Calculated properties

Task: estimate the r2SCAN result for ordered Sc4CTe0.5Se0.5S (C2/m).
Answer: cell volume per atom 20.9 Å³/atom

Task: estimate the HSEsol+SOC result for Mg2YAg (F-43m).
Answer: computed bandgap energy 0.00 eV